Calculated properties

Crystal, System, Functional, Remark, Result
zincblende CdTe, Ru interstitial defect (Ru_i), r²SCAN+rVV10 with HSE06 band edges, "a lower state may be missing; spin-orbit coupling matters here, and is left out; less sure for a partly filled d or f shell", trap level Et − Ev (2+/1+) 0.31 eV; trap depth Ec − Et (2+/1+) 1.27 eV; trap level Et − Ev (1+/0) 1.11 eV; trap depth Ec − Et (1+/0) 0.46 eV
polar orthorhombic Hf0.25Zr0.75O2 with Ti substituting for 6.25% of the cations, "0 GPa, one Zr23Hf7Ti2O64 quasirandom supercell, lowest of the unconstrained ferroelectric switching paths found, 32 formula units", GGA-PBEsol, not checked against measurements; may be too low; the saddle is unconfirmed, switching barrier Eb 36.7 meV per formula unit
amorphous indium zinc oxide with an atomic In:Zn ratio of 1:3, "O atom (bonded to 1 In and 2 Zn; to 1 In and 3 Zn without the defect; 3.62 Å from the defect) at an O vacancy (charge +2; the missing O was bonded to 4 Zn; nearest metals Zn at 1.5 Å, Zn at 1.9 Å, Zn at 2.8 Å, Zn at 2.9 Å and Zn at 3.0 Å)", r2SCAN meta-GGA, "such values missed their lab check; a learned potential made the glass; includes a lasting rearrangement of the glass; the sign means little, as η is near 1", ¹⁷O quadrupolar coupling constant C_Q -3.59 MHz; quadrupole asymmetry parameter η 0.92
bare Ir(111) slab, "Cl atom (bonded to W, and to Ir of the surface; Cl-W 2.55 Å, Cl-surface Ir 2.40 Å; one of 2 alike) of intact adsorbed WOCl4, coverage 0.98 × 10¹⁴ cm⁻²", PBEsol ΔSCF on r²SCAN+rVV10 geometries, "its lab check passed, but had no case like this; partly dissociated, with a bond stretched by over 18%; at best metastable, as a reacted form is lower", "Cl 2p3/2 binding energy (referenced to the Fermi level, calibrated to one measured line) 198.32 eV"